* α-quartz SiO2(0001) with a silanol number of 9.7 OH/nm² (all geminal), etch step (*O)SiF3 + SF4(g) → *OSF3 + SiF4(g) (SF4 breaking the last Si-O back bond; once the site has reacted with 1 HF), 1.44 nm² cell: transition-state theory on HSE06-D3(BJ)//r2SCAN+rVV10 with a ωB97M-V cluster correction (remark: r2SCAN+rVV10 missed its lab check on barriers; the saddle may be that of another motion) log10 of the rate of crossing the barrier in s⁻¹ (from the gas at 1 Torr, per free site, 25 °C) -25.7, log10 of the rate of crossing the barrier in s⁻¹ (from the gas at 1 Torr, per free site, 250 °C) -14.4, log10 of the rate of crossing the barrier in s⁻¹ (from the gas at 1 Torr, per free site, 600 °C) -8.3, log10 of the rate constant of crossing the barrier in s⁻¹ (from an intermediate, 25 °C) -17.2, log10 of the rate constant of crossing the barrier in s⁻¹ (from an intermediate, 250 °C) -4.0, log10 of the rate constant of crossing the barrier in s⁻¹ (from an intermediate, 600 °C) 2.9